Task: estimate the DFT (PBEsol) result for HfFe6Ge6 in #191 (under biaxial strain of -2.4% in the (10-10) plane, other dimensions fixed).
Answer: mean distance to the nearest neighbour 2.425 Å, shortest distance from Ge to its first shell of neighbours 2.391 Å and longest distance from Ge to its first shell of neighbours 2.653 Å

Q: What does vdW-DF-cx give for MgZr3N in #221?
A: The volume is 18.2 Å³/atom.